DFT results

## bare W(110), inhibitor layer of hexafluoroacetylacetone (enol) (bound by Hhfac → C5HO2F6* + ½ H2), 1.48 nm² cell, 0.7 molecules per nm²
r²SCAN+rVV10 results
mean O-W bond length to the surface: 2.14 Å
mean C-W bond length to the surface: 2.33 Å
mean F-W bond length to the surface: 2.46 Å
mean net Bader charge of the largest adsorbed fragment per molecule: -2.22 e
change in cell dipole moment relative to the uninhibited surface, positive with the positive end outward: -0.09 e Å